Compound & System & Method & Remark & Fermi level above the conduction band edge [eV] \\
\hline
ZnO (P63mc) with F on 2.08% of the O sites (8.8×10²⁰ cm⁻³) & periodic array of neutral dopants, at the undoped r2SCAN lattice, no spin-orbit coupling & r2SCAN & not checked against measurements & 1.052 \\